Crystal; Symmetry; System; Theory; Result
RbLi4La; P6/mmm; -1% uniaxial strain along [0001]; GGA-PBEsol; "density of states within about 0.2 eV of the Fermi energy 0.874 states/eV per atom; E(ε) − E(0) 0.209 meV per atom; uniaxial tensile stress (negative in compression) -0.123 GPa"
C2Ca3Hf3Pb2; P-4m2; in the Ca3Hf3Sn2C2 lattice; SCAN; density of states within about 0.2 eV of the Fermi energy 0.518 states/eV per atom